compound & space group & method & result \\
\hline
LaCuZn$_4$ & P$\bar{6}$m2 & r2SCAN & resistivity at 300 K 23.2 μΩ cm \\
Al$_3$BC & P6$_3$/mmc & r2SCAN+rVV10 & density 2.86 g/cm³; cohesive energy 5.24 eV/atom \\